Computed values

formula & space group & system & method & result \\
\hline
TaW6 (100) & I4/mmm & 6.3 Å film & r2SCAN meta-GGA & surface energy 4.2 J/m2 \\
AuCu2 & P63/mmc & neutral Cu vacancy (VCu) (12-fold site), 36-atom cell, Cu-rich & r2SCAN meta-GGA & defect formation energy 0.4 eV \\